{"compound": "delafossite PdCoO2", "space_group": "R-3m, No. 166", "system": "N_O, 1 in every 14 substituted", "method": "DFT-r2SCAN", "remark": "doubtful: it includes the strain energy of another functional's geometry", "ΔE_sub [eV]": 2.74}
{"compound": "ordered AlP0.4As0.6", "space_group": "R3m, No. 160", "system": "Zn_Al (site 3 of 5), 1 in every 15 substituted", "method": "DFT (LDA)", "remark": "doubtful: it includes the strain energy of another functional's geometry", "ΔE_sub [eV]": 1.36}
{"compound": "PtPd2NiSi2", "space_group": "P-4m2, No. 115", "system": "Au_Pt, 1 in every 4 substituted", "method": "PET-OMat-S (machine-learned potential)", "ΔE_sub [eV]": 1.35}
{"compound": "MoSTe", "system": "Br_Te in a sheet, 1 in every 12 substituted", "method": "PET-OMat-S+D3(BJ) (machine-learned potential)", "ΔE_sub [eV]": -0.16}